Computed values

[DFT (r2SCAN)] O vacancy with added NH near the interface of amorphous Al₂O₃ on amorphous InGaZnO₄, 0.2 Å into the amorphous InGaZnO4 from interface 1 (remark: one site in one model; a metastable level in HSE06; the glass itself may hold the carrier; the same calculation in HSE06 missed its lab check): thermodynamic transition level ε(+1/0) relative to the valence band maximum of amorphous InGaZnO₄ = 0.24 eV
[HISS] Al on Ga's site with added F near the interface of amorphous SiO2 on amorphous InGaZnO4 (model 2), 6.4 Å into the amorphous InGaZnO4 from interface 1 (remark: one site in one model; the passivant doesn't stay bonded at the defect; includes a wider rearrangement of the stack; its depth differs with its charge; the same calculation in HSE06 missed its lab check): thermodynamic transition level ε(+2/-1) relative to the valence band maximum of amorphous InGaZnO₄ = 1.86 eV, thermodynamic transition level ε(+1/-1) relative to the valence band maximum of amorphous InGaZnO₄ = 1.87 eV